formula & case & theory & remark & Pt 4f7/2 binding energy (referenced to the Fermi level, calibrated to one measured line) [eV] & platinum 4f7/2 core-electron binding energy shift (ΔCEBE) from the same level in the substrate [eV] \\
\hline
clean Pt(111) & surface Pt atom (bonded to 9 Pt, and to Xe of the adsorbate; level with the adsorbate-free surface's top heavy atom) beside reacted XeF2 (split into Xe (on Pt) and 2 × F (on Pt)), coverage = 0.94/nm2 & RPBE ΔSCF on r2SCAN+rVV10 geometries & its lab check passed, but had no case like this; other products may be lower & 70.72 & -0.34 \\